Task: estimate the r²SCAN result for a Zn atom (bonded to 4 O; 3.22 Å from the defect) at an O vacancy with one H 2.2 Å away (charge -1; as H on metal; the missing O was bonded to 1 In and 3 Zn; the metals nearest to the vacant site are Zn at 1.6 Å, In at 1.9 Å, Zn at 2.1 Å, Zn at 2.2 Å and Zn at 3.2 Å) in In-Zn-O in the amorphous phase (In:Zn at. ratio 1:3) (remark: such values missed their lab check; a learned potential made the glass; the structure isn't a minimum in HSE06; it may ionize in a larger cell; metals trap two of the electrons, and in HSE06 such forms are almost never as stable as charge +1).
Answer: ⁶⁷Zn quadrupole coupling C_Q (eQV_zz/h) 23.5 MHz and quadrupolar asymmetry parameter η$_{Q}$ 0.65

Task: estimate the r²SCAN result for a Zn atom (bonded to 4 O; to 5 O without the defect; 3.03 Å from the defect) at interstitial H (charge -1; as a hydroxyl; nearest metals In at 2.3 Å, Ga at 2.5 Å, Ga at 2.6 Å, Ga at 2.7 Å and Zn at 3.0 Å) in amorphous In-Ga-Zn oxide (In:Ga:Zn = 2:3:1) (remark: such values missed their lab check; a learned potential made the glass; metals trap two of the electrons, and in HSE06 such forms are almost never as stable as charge +1; includes a lasting rearrangement of the glass).
Answer: ⁶⁷Zn quadrupole coupling C_Q (eQV_zz/h) 25.2 MHz and quadrupolar asymmetry parameter η$_{Q}$ 0.45

Q: What does LAK on r²SCAN geometries give for a Zn atom (bonded to 4 O at 1.88 to 2.06 Å) in Ga-Zn-O in the amorphous phase (Ga:Zn at. ratio 1:1) (undefected host, quenched structure no. 8) (remark: such values missed their lab check; a learned potential made the glass; the sign means little, as η is near 1)?
A: The ⁶⁷Zn quadrupole coupling C_Q (eQV_zz/h) is 28.9 MHz.

Q: What does r²SCAN with semicore states give for a Zn atom (bonded to 4 O at 1.91 to 2.01 Å) in non-crystalline In–Ga–Zn oxide with [In]:[Ga]:[Zn] = 1:3:6 (undefected host, quenched structure no. 6) (remark: such values missed their lab check; a learned potential made the glass)?
A: The ⁶⁷Zn quadrupole coupling C_Q (eQV_zz/h) is 13.9 MHz.

Task: estimate the LAK on r²SCAN geometries result for a Zn atom (bonded to 3 O; to 4 O without the defect; 1.63 Å from the defect) at an O vacancy (charge 0; the missing O was bonded to 1 In, 1 Ga and 2 Zn; nearest metals Ga at 1.4 Å, Zn at 1.6 Å, Zn at 1.7 Å, In at 2.7 Å and Zn at 3.3 Å) in non-crystalline In–Ga–Zn oxide with [In]:[Ga]:[Zn] = 5:1:6 (remark: such values missed their lab check; a learned potential made the glass).
Answer: ⁶⁷Zn quadrupole coupling C_Q (eQV_zz/h) 18.6 MHz

Q: What does HSE06 on r²SCAN geometries give for a Zn atom (bonded to 3 O; 3.79 Å from the defect) at interstitial H (charge -1; as H on metal; nearest metals Ga at 1.6 Å, Zn at 2.1 Å, Zn at 2.8 Å, Ga at 2.9 Å and Zn at 3.5 Å) in Ga-Zn-O in the amorphous phase (Ga:Zn at. ratio 2:1) (remark: such values missed their lab check; a learned potential made the glass; usually not the lowest form at this charge; includes a lasting rearrangement of the glass)?
A: The ⁶⁷Zn quadrupole coupling C_Q (eQV_zz/h) is 59.6 MHz.

Q: What does r²SCAN give for a Zn atom (bonded to 4 O; to 5 O without the defect; 2.44 Å from the defect) at interstitial H (charge +1; as a hydroxyl; nearest metals Zn at 2.4 Å, Zn at 2.5 Å, Zn at 2.5 Å, Zn at 2.6 Å and Zn at 2.6 Å) in amorphous In-Zn oxide (In:Zn = 1:5) (remark: such values missed their lab check; a learned potential made the glass; includes a lasting rearrangement of the glass)?
A: The ⁶⁷Zn quadrupole coupling C_Q (eQV_zz/h) is 20.0 MHz and the quadrupolar asymmetry parameter η$_{Q}$ is 0.20.

Task: estimate the LAK on r²SCAN geometries result for a Zn atom (bonded to 3 O; 3.77 Å from the defect) at an O vacancy holding one H (charge -1; as H on metal; the missing O was bonded to 1 In and 2 Zn; nearest metals Zn at 1.7 Å, In at 1.9 Å, Zn at 2.0 Å, Zn at 3.1 Å and Zn at 3.4 Å) in In-Zn-O in the amorphous phase (In:Zn at. ratio 1:1) (remark: such values missed their lab check; a learned potential made the glass; it may ionize in a larger cell; metals trap two of the electrons, and in HSE06 such forms are almost never as stable as charge +1).
Answer: ⁶⁷Zn quadrupole coupling C_Q (eQV_zz/h) 51.2 MHz